First-principles data

Ag, (111) film, about 9 Å thick, with Pd for the outermost Ag; WC; vacuum work function 5.26 eV